{"formula": "Al4Sb3As", "sg": "P-43m, #215", "case": "Ta substitutional on Al (TaAl), ordered alloy", "xc": "r2SCAN+rVV10", "closest tantalum–arsenic distance, charge state +2 [Å]": 2.54, "Ta off-site displacement, q = +2 [Å]": 0.08, "closest tantalum–arsenic distance, charge state +1 [Å]": 2.55, "Ta off-site displacement, q = +1 [Å]": 0.11, "closest tantalum–arsenic distance, charge state 0 [Å]": 2.57, "Ta off-site displacement, q = 0 [Å]": 0.09}